Calculated properties

At the ωB97M-V//ωB97X-D3(BJ) level, the vapor-phase elimination of atomic I from SnCl2I2 to give SnCl2I (remark: not checked against measurements) shows a bond dissociation energy (BDE) at 0 K of 2.28 eV. According to B2GP-PLYP-D3(BJ)//ωB97X-D3(BJ), the gas-phase dissociation AsH2(OEt) → AsH(OEt) + H (remark: not checked against measurements) has a bond dissociation energy (BDE) at 0 K of 2.90 eV. According to r²SCAN-D4//ωB97X-D3(BJ), the vapor-phase elimination of atomic Cl from SnH2Cl2 to give SnH2Cl (remark: not checked against measurements) has a bond dissociation energy (BDE) at 0 K of 3.84 eV. According to ωB97M-V//ωB97X-D3(BJ), the splitting of MnI(g) into atomic manganese and atomic iodine (remark: not checked against measurements; includes a large, rough spin-orbit shift) has a bond dissociation energy (BDE) at 0 K of 1.97 eV. At the B2GP-PLYP-D3(BJ)//ωB97X-D3(BJ) level, the dissociation of gaseous MnI(CO) into MnI and CO (remark: not checked against measurements; spin-contaminated) shows a bond dissociation energy (BDE) at 0 K of 0.31 eV. At the CCSD(T)//ωB97X-D3(BJ) level, the gas-phase dissociation SiMe3(NHMe) → SiMe3 + NHMe (remark: not checked against measurements) shows a bond dissociation energy (BDE) at 0 K of 4.38 eV. According to ωB97M-V//ωB97X-D3(BJ), the vapor-phase elimination of atomic Cl from AlCl(OH2) to give Al(OH2) (remark: not checked against measurements; a structure keeps a stray imaginary mode) has a bond dissociation energy (BDE) at 0 K of 5.30 eV. According to r²SCAN-D4//ωB97X-D3(BJ), the vapor-phase elimination of atomic Cl from FeCl2(CO)4 to give FeCl(CO)4 (remark: not checked against measurements; the double hybrid and the other functionals disagree) has a bond dissociation energy (BDE) at 0 K of 2.33 eV.